First-principles data

| compound | symmetry | system | theory | result |
|---|---|---|---|---|
| Hf<sub>3</sub>Zr<sub>2</sub>Co<sub>2</sub> | C2/m, no. 12 | - | SevenNet-0 (machine-learned potential) | volume per atom 19.0 Å^3/atom |
| HfFe2Sn3 | Cmmm | - | DFT-PBEsol | theoretical band gap 0.00 eV |
| Ta<sub>3</sub>Mo<sub>5</sub> | P4/mmm, no. 123 | - | DFT-HSE06 | K<sub>0</sub> 257 GPa |
| Ga<sub>4</sub>In<sub>3</sub>N<sub>7</sub> | R3m, no. 160 | - | DFT-r2SCAN | elastic Debye temperature θ<sub>D</sub> 482.3 K |
| Mo<sub>2</sub>As<sub>3</sub> | C2/m, no. 12 | uniaxially strained by -2% along [001] | DFT-HSE06 | mean density of states in a window of roughly ±0.2 eV centred on E<sub>F</sub> 0.286 states/eV per atom |
| Rb<sub>2</sub>SrSn<sub>2</sub>S<sub>4</sub> | C2/m, no. 12 | (001) plane strained biaxially by +2%, remaining dimensions unchanged | GW (G₀W₀@HSE06) | theoretical band gap 2.00 eV |
| Mg<sub>2</sub>TiVIr<sub>2</sub>Zn<sub>2</sub> | P-4m2, no. 115 | - | DFT-r2SCAN | volume per atom 14.7 Å^3/atom |
| RbKCdO<sub>2</sub> | I4mm, no. 107 | (001) plane strained biaxially by -1.5% | DFT-PBEsol | energy at which optical absorption first reaches 10 per micrometre 2.918 eV; optical reflectivity at a wavelength of 589 nm 13.90 %; refractive index at 589 nm 2.189; extinction coefficient k at 589 nm 0.013; refractive index at 193 nm 1.377; extinction coefficient k at 193 nm 0.569 |